Q: What does PET-MAD-S 1.6+D3(BJ) (machine-learned potential) give for Ga5As3Sb2 (R3m) (remark: without LO-TO splitting)?
A: The highest zone-center phonon is 271 cm-1.

Task: estimate the r²SCAN result for HfTi<sub>2</sub>N<sub>2</sub> (Immm) (at 5 GPa) (remark: without LO-TO splitting).
Answer: highest zone-center phonon 627 cm-1

Task: estimate the BEEF-vdW result for CaPdH<sub>2</sub> (R-3m) (remark: without LO-TO splitting).
Answer: highest zone-center phonon 1750 cm-1

Task: estimate the vdW-DF-C09 result for CsNaHgSe<sub>2</sub> (I-4m2) (remark: without LO-TO splitting).
Answer: highest zone-center phonon 240 cm-1